Calculated properties

crystal  case  functional  remark  result
amorphous SiO2 with 4.1 OH per nm²  etch step (*O)2SiF2 + H(g) → (*O)SiF2• + *OH (H• breaking the Si-O back bond, from the O side; once the site has reacted with 1 HF), at a site with one Si that starts bonded to F at 1.57, F at 1.58, O at 1.60 and O at 1.61 Å, whose 1.61 Å bond breaks, 1.45 nm² cell  transition-state theory on HSE06-D3(BJ)//r2SCAN+rVV10  this method missed its lab check on barriers; a lower path may exist; one patch of a glass that a learned potential made; one site of one small amorphous model; semilocal DFT tends to lower or remove radicals' barriers; the surface is metastable, as it has a lower form  log10 of the elementary-step rate per free surface site in s⁻¹ from the gas at p = 1 Torr and T = 25 °C -21.2; log10 of the elementary-step rate per free surface site in s⁻¹ from the gas at p = 1 Torr and T = 250 °C -9.9; log10 of the elementary-step rate per free surface site in s⁻¹ from the gas at p = 1 Torr and T = 600 °C -3.9
clean buckled-dimer Si(100)-p(2×2)  reaction SiMe3Cl → SiMe3* + Cl* (dissociative adsorption), surface cell area 1.18 nm²  transition-state theory on rev-vdW-DF2//r2SCAN+rVV10  r2SCAN+rVV10 missed its lab check on barriers  common logarithm of the barrier-crossing frequency per free site, in s⁻¹, from the gas at 1 Torr and 100 °C 3.2; common logarithm of the barrier-crossing frequency per free site, in s⁻¹, from the gas at 1 Torr and 200 °C 2.5; common logarithm of the barrier-crossing frequency per free site, in s⁻¹, from the gas at 1 Torr and 300 °C 2.1; common logarithm of the barrier-crossing frequency per free site, in s⁻¹, from the gas at 1 Torr and 400 °C 1.9; base-10 logarithm of the rate constant (s⁻¹) at 100 °C, with the adsorbed state as the initial state 6.8; base-10 logarithm of the rate constant (s⁻¹) at 200 °C, with the adsorbed state as the initial state 7.9